DFT results

| Formula | Case | Functional | Remark | Equilibrium charge state over the entire bandgap of amorphous In₃GaZn₂O₈ [e] |
|---|---|---|---|---|
| near-interface O vacancy with both H and F added, for a-HfO₂ on a-In₃GaZn₂O₈ | d_int = 0.5 Å (in a-In₃GaZn₂O₈, from interface #1) | HSE06 | one site in one model; shallow levels aren't counted | 2 |